Task: estimate the r²SCAN result for an In atom (with a share of the trapped electrons; neighbours O at 2.04, 2.19, 2.32 and 2.40 Å; nearest metal In at 2.90 Å; 5.04 Å from the defect) at an O vacancy holding one H (charge -1; as H on metal; the missing O was bonded to 3 In; nearest metals In at 2.0 Å, In at 2.2 Å, In at 2.3 Å, Ga at 3.2 Å and Zn at 3.6 Å) in low-density a-InGaZnO₄ (ρ = 4.75 g/cm³) (remark: such values missed their lab check, which had only other elements; a learned potential made the glass; it may ionize in a larger cell; metals trap two of the electrons, and in HSE06 such forms are almost never as stable as charge +1).
Answer: QCC C_Q for In-115 -377 MHz and quadrupolar asymmetry parameter ηQ 0.71

Q: What does HSE06 on r2SCAN geometries give for an In atom (bonded to 6 O at 2.08 to 2.28 Å) in amorphous In-Ga-Zn-O (In:Ga:Zn = 1:3:6) (melt-quench model no. 2, without defects) (remark: such values missed their lab check, which had only other elements; a learned potential made the glass)?
A: The QCC C_Q for In-115 is 121 MHz.

Q: What does HSE06 on r2SCAN geometries give for an In atom (with a share of the trapped electrons; neighbours O at 2.06, 2.13 and 2.32 Å; nearest metal In at 2.83 Å; 2.84 Å from the defect) at interstitial H (charge -1; as a hydroxyl; nearest metals Ga at 2.4 Å, Zn at 2.4 Å, Ga at 2.6 Å, In at 2.8 Å and Zn at 2.9 Å) in amorphous In-Ga-Zn-O (In:Ga:Zn = 2:2:1) (remark: such values missed their lab check, which had only other elements; a learned potential made the glass; it may ionize in a larger cell; metals trap two of the electrons, and in HSE06 such forms are almost never as stable as charge +1)?
A: The QCC C_Q for In-115 is -376 MHz and the quadrupolar asymmetry parameter ηQ is 0.81.

Q: What does r²SCAN give for an In atom (bonded to 6 O at 2.07 to 2.36 Å) in amorphous In-Ga-Zn-O (In:Ga:Zn = 3:1:2) (melt-quench model no. 4, without defects) (remark: such values missed their lab check, which had only other elements; a learned potential made the glass)?
A: The QCC C_Q for In-115 is -214 MHz and the quadrupolar asymmetry parameter ηQ is 0.68.

Task: estimate the HSE06 on r2SCAN geometries result for an In atom (bonded to 5 O and 1 H; to 5 O without the defect; 1.94 Å from the defect) at interstitial H (charge -1; as H on metal; nearest metals Zn at 1.7 Å, In at 1.9 Å, Zn at 2.5 Å, Ga at 3.0 Å and In at 3.1 Å) in amorphous In-Ga-Zn-O (In:Ga:Zn = 3:1:1) (remark: such values missed their lab check, which had only other elements; a learned potential made the glass; usually not the lowest form at this charge).
Answer: QCC C_Q for In-115 136 MHz

Task: estimate the r²SCAN result for an In atom (bonded to 5 O; 3.24 Å from the defect) at interstitial H (charge -1; as H on metal; nearest metals Ga at 1.6 Å, Zn at 2.1 Å, Zn at 3.0 Å, In at 3.2 Å and Zn at 3.3 Å) in amorphous In-Ga-Zn-O (In:Ga:Zn = 1:1:2) (remark: such values missed their lab check, which had only other elements; a learned potential made the glass; usually not the lowest form at this charge; includes a lasting rearrangement of the glass).
Answer: QCC C_Q for In-115 -214 MHz and quadrupolar asymmetry parameter ηQ 0.70

Q: What does r2SCAN with semicore states give for an In atom (bonded to 5 O at 2.09 to 2.15 Å) in amorphous In2O3 (defect-free, quenched sample 2) (remark: such values missed their lab check, which had only other elements; a learned potential made the glass)?
A: The QCC C_Q for In-115 is 295 MHz.

Q: What does HSE06 on r2SCAN geometries give for an In atom (bonded to 6 O; to 5 O without the defect; 3.08 Å from the defect) at an O vacancy (charge +2; the missing O was bonded to 1 In and 2 Ga; nearest metals Ga at 2.3 Å, In at 2.5 Å, Ga at 2.6 Å, In at 3.1 Å and In at 3.6 Å) in amorphous In-Ga-Zn-O (In:Ga:Zn = 2:1:1) (remark: such values missed their lab check, which had only other elements; a learned potential made the glass)?
A: The QCC C_Q for In-115 is 260 MHz.

Q: What does HSE06 on r2SCAN geometries give for an In atom (bonded to 6 O and 1 H; to 6 O without the defect; 2.05 Å from the defect) at an O vacancy holding one H (charge +1; as H on metal; the missing O was bonded to 4 In; nearest metals In at 2.1 Å, In at 2.2 Å, In at 2.3 Å, In at 2.6 Å and In at 3.5 Å) in amorphous In-Ga-Zn-O (In:Ga:Zn = 10:1:1) (remark: such values missed their lab check, which had only other elements; a learned potential made the glass)?
A: The QCC C_Q for In-115 is -230 MHz.

Task: estimate the HSE06 on r2SCAN geometries result for an In atom (bonded to 6 O; 3.72 Å from the defect) at interstitial H (charge -1; as H on metal; nearest metals In at 1.9 Å, In at 1.9 Å, In at 2.5 Å, In at 2.8 Å and Zn at 3.3 Å) in amorphous In-Ga-Zn-O (In:Ga:Zn = 5:1:3) (remark: such values missed their lab check, which had only other elements; a learned potential made the glass; usually not the lowest form at this charge).
Answer: QCC C_Q for In-115 -102 MHz

Task: estimate the HSE06 on r2SCAN geometries result for an In atom (bonded to 5 O; to 6 O without the defect; 2.41 Å from the defect) at an O vacancy (charge +2; the missing O was bonded to 2 In, 1 Ga and 1 Zn; nearest metals Zn at 2.0 Å, In at 2.3 Å, In at 2.4 Å, Ga at 2.5 Å and Ga at 2.7 Å) in amorphous In-Ga-Zn-O (In:Ga:Zn = 4:2:3) (remark: such values missed their lab check, which had only other elements; a learned potential made the glass; the sign means little, as η is near 1).
Answer: QCC C_Q for In-115 -147 MHz